Calculated properties

At the r²SCAN level, an extra Li atom in amorphous SiO2 of ordinary density, built by bond switching (charge +1, mean over cells) (remark: not checked against measurements; the glass is a bond-switching model) shows a barrier to migrate 10 Å from its lowest site of 0.64 eV.
At the HSE06 on r2SCAN geometries level, an added Cu atom in a-Ta$_{3}$N$_{5}$ (q = +2, cell-to-cell mean) (remark: not checked against measurements; a learned potential made the glass; charge or spin leaves the guest in some cells) shows a barrier to migrate 10 Å from its lowest site of 2.15 eV.
According to r²SCAN, an extra Cu atom in amorphous LaAlO3 (charge 0, mean over cells) (remark: not checked against measurements; a learned potential made the glass; charge or spin leaves the guest in some cells) has a barrier to migrate 10 Å from its lowest site of 1.52 eV.
At the HSE06 on r2SCAN geometries level, an extra Sn atom in amorphous sp²-bonded BN (q = +1, cell-to-cell mean) (remark: not checked against measurements; the glass is a bond-switching model; a lower path may be missing; may be too low, as a lower state was found; charge or spin leaves the guest in some cells) shows a barrier to migrate 10 Å from its lowest site of 3.19 eV.
According to r²SCAN, an added Cu atom in a-ZnSnO$_{3}$ (q = +1, cell-to-cell mean) (remark: not checked against measurements; a learned potential made the glass) has a barrier to migrate 10 Å from its lowest site of 1.47 eV.
At the r2SCAN+rVV10 on r2SCAN geometries level, an extra Zn atom in hydrogenated amorphous silicon carbonitride (SiCN:H) with 39% H (charge 0, mean over cells) (remark: not checked against measurements; the glass is a bond-switching model) shows a barrier to migrate 10 Å from its lowest site of 2.12 eV.
At the r²SCAN level, an extra Ru atom in phosphosilicate glass with one P to eight Si (charge 0, mean over cells) (remark: not checked against measurements; the glass is a bond-switching model) shows a barrier to migrate 10 Å from its lowest site of 1.98 eV.
According to r2SCAN+rVV10 on r2SCAN geometries, an added Mo atom in a-Zr$_{2}$Al$_{2}$O$_{7}$ (q = 0, cell-to-cell mean) (remark: not checked against measurements; a learned potential made the glass) has a barrier to migrate 10 Å from its lowest site of 3.87 eV.